Within r²SCAN+D3(BJ), orthorhombic NbSc₂LiN₄ (Fmm2, No. 42) is found to have an electron effective mass of 0.53 m_e.
Within MACE-MPA-0+D3(BJ) (machine-learned potential), a (100)-oriented surface of tetragonal NbEuNaKO₅ (P4/nmm, No. 129) (5.6 Å film) is found to have a surface energy of 1.0 J/m2.
Within DFT-PBEsol, tetragonal Cd₄Mg₄S₄TeSe₃ (I4/mmm, No. 139) is found to have a bulk modulus of 72 GPa.
Within r²SCAN+SOC, the neutral point defect Mg_Ca in orthorhombic RhMg₂Ca (Pnma, No. 62) (32-atom cell) is found to have a density of states within about 0.4 eV of the Fermi level of 0.456 states/eV per atom.